Calculated properties

compound; symmetry; method; remark; result; measured
Mo₂CoAs₃; Pnma, #62; DFT-r2SCAN; -; "largest atom-resolved magnetic moment 0.98 Bohr magnetons; magnetization 0.00 T; modulus of the electron spin polarization P(E_F) 0.00 %; energetic preference for ferromagnetism over the lowest-lying alternative ordering -13 meV per magnetic atom"; -
tungsten disilicide; C2/m, #12; DFT-r2SCAN; -; heat of formation -0.20 eV/atom; WSi2 (I4/mmm): formation enthalpy = -0.32089 eV/atom
Ga₂SeS₂; P3̄m1, #164; r2SCAN+rVV10; -; heat of formation -0.69 eV/atom; -
Ba₂Y₂Ni₄Ir₃H₂; C2/m, #12; DFT-r2SCAN; the magnetic order is undecided; total magnetic moment per atom 0.00 μ_B/atom; -